DFT results

Crystal  System  Functional  Remark  Result
a-InZnO (In:Zn = 1:5)  O atom (bonded to 2 In and 2 Zn at 1.95 to 2.44 Å), pristine, quenched model 6  r2SCAN meta-GGA  such values missed their lab check; a learned potential made the glass  C_Q(¹⁷O) -2.14 MHz; EFG asymmetry parameter η 0.39
a-InZnO (In:Zn = 1:2)  O atom (bonded to 3 In and 1 Zn; 2.82 Å from the defect) at interstitial H (charge +1; as a hydroxyl; nearest metals Zn at 2.3 Å, Zn at 2.4 Å, In at 2.5 Å, Zn at 2.5 Å and Zn at 2.6 Å)  HSE06 on r²SCAN geometries  such values missed their lab check; a learned potential made the glass  C_Q(¹⁷O) -2.09 MHz
amorphous form of InGaZnO4  O atom (bonded to 2 Ga and 2 Zn; 2.76 Å from the defect) at interstitial H (charge +1; as a hydroxyl; nearest metals In at 2.5 Å, Zn at 2.5 Å, Zn at 2.5 Å, Ga at 2.8 Å and Zn at 3.1 Å)  r2SCAN meta-GGA  such values missed their lab check; a learned potential made the glass  C_Q(¹⁷O) 2.21 MHz; EFG asymmetry parameter η 0.66
amorphous In-Ga-Zn oxide (In:Ga:Zn = 1:2:1)  O atom (bonded to 1 In and 3 Zn; 3.35 Å from the defect) at interstitial H (charge -1; as a hydroxyl; nearest metals Zn at 2.3 Å, Ga at 2.6 Å, In at 2.7 Å, In at 2.7 Å and In at 2.8 Å)  HSE06 on r²SCAN geometries  such values missed their lab check; a learned potential made the glass; metals trap two of the electrons, and in HSE06 such forms are almost never as stable as charge +1; includes a lasting rearrangement of the glass  C_Q(¹⁷O) -2.03 MHz